Computed values

## Ca6SiCO2 [Fm-3m]
DFT-PBE results
remark: doubtful: the cell and its end members may not have kept one structure
ΔE_mix vs. Pm-3m Ca3SiO and Pm-3m Ca3CO: 13.61 meV/atom